Simulation summary

1. Ti₂PtZn (space group P4/mmm, no. 123): vdW-DF (remark: doubtful: it includes the strain energy of another functional's geometry) formation energy from the elements -0.51 eV per atom
2. HfMo₃N₄ (space group P3̄m1, no. 164): r²SCAN formation energy from the elements -0.70 eV per atom
3. InBi2FeO6 (space group R3): GGA-PBE formation energy from the elements -1.16 eV per atom
4. Hf₂VCo (space group P4/mmm, no. 123): GGA-PBEsol formation energy from the elements -0.15 eV per atom
5. Sn₄S₃Se (space group Imm2, no. 44): PET-MAD-S 1.6 (machine-learned potential) (remark: doubtful: it includes the strain energy of another functional's geometry) formation energy from the elements -0.46 eV per atom
6. AlBAs₂ (space group P3m1, no. 156): PET-OMat-S+D3(BJ) (machine-learned potential) formation energy from the elements 0.02 eV per atom
7. Mg2Zn3S5 (space group R3m): MACE-MPA-0 (machine-learned potential) formation energy from the elements -1.04 eV per atom
8. ZrTaGe₂ (space group Immm, no. 71): GGA-PBEsol (remark: doubtful: it includes the strain energy of another functional's geometry) formation energy from the elements -0.40 eV per atom
9. Cs6OCl4 (space group R-3c): SevenNet-0 (machine-learned potential) formation energy from the elements -1.76 eV per atom
10. TlCoW₂O₈ (space group P1, no. 1): PBE+U formation energy from the elements -1.77 eV per atom
11. Ir3Co2Al5 (space group C2/m): PET-OMat-S (machine-learned potential) formation energy from the elements -0.81 eV per atom
12. Ca₄As₂S (space group P3m1, no. 156): LDA formation energy from the elements -1.11 eV per atom
13. TaWTe₄ (space group P6̄m2, no. 187): rev-vdW-DF2 formation energy from the elements -0.15 eV per atom
14. LaBiAl₂O₆ (space group I4̄2m, no. 121): SCAN (remark: doubtful: it includes the strain energy of another functional's geometry) formation energy from the elements -3.00 eV per atom
15. Zn₄SeTe₃ (space group P4mm, no. 99): rev-vdW-DF2 formation energy from the elements -0.34 eV per atom
16. cubic BaSnO3 (space group Pm-3m), started as P4mm: GGA-PBEsol formation energy from the elements -2.31 eV per atom
17. PbCdSeTe (space group R3m, no. 160): GGA-PBEsol formation energy from the elements -0.39 eV per atom
18. TiW3CN3 (space group P3m1): GGA-PBE formation energy from the elements -0.39 eV per atom
19. Ta2NbN3 (space group P-62m): GGA-PBEsol formation energy from the elements -1.38 eV per atom
20. BiGaO₃ (space group P6₃/mmc, no. 194): GGA-PBEsol formation energy from the elements -1.52 eV per atom
21. SrPbTiSnO₆ (space group Pmm2, no. 25): MACE-MPA-0 (machine-learned potential) formation energy from the elements -2.41 eV per atom
22. Ba2NaOsO6 (space group Fm-3m): GGA-PBE formation energy from the elements -2.00 eV per atom
23. In₄S₃Te₃ (space group R3m, no. 160): LDA formation energy from the elements -0.43 eV per atom
24. Cd₃ZnSe₄ (space group Cmmm, no. 65): vdW-DF-cx (remark: doubtful: it includes the strain energy of another functional's geometry) formation energy from the elements -0.49 eV per atom